Calculated properties

Q: What does DFT-HSE06 give for a neutral vacancy on the In sublattice (VIn) (site 2 of 2) in In3GaAl2Sb6 (space group P2) (24 atoms per supercell)?
A: The calculated widest gap near the Fermi level is 0.582 eV and the calculated gap between filled and empty levels is 0.000 eV.

Q: What does DFT-PBEsol give for a (110) slab of Ga-III (space group I4/mmm) (film 10.0 angstroms in thickness)?
A: The surface energy is 0.72 J/m2.
When Ga (Cmce) is measured, the mean surface energy is 0.77 J/m² (293 K).

Task: estimate the DFT-r2SCAN result for a neutral vacancy on the C sublattice (VC) in Sc8C3NS3 (space group R-3m) (30 atoms per supercell).
Answer: density of states within about 0.4 eV of the Fermi level 0.385 states/eV per atom

Task: estimate the HLE16 result for 2H-SiC (space group P63mc).
Answer: onset of strong absorption (10 per μm) 5.400 eV, reflectance at 589 nm 19.99 %, refractive index at 589 nm 2.617, extinction coefficient at 589 nm 0.000, refractive index at 193 nm 4.478 and extinction coefficient at 193 nm 1.244
When it is measured, the refractive index is 2.6686 (2H, at 500 nm).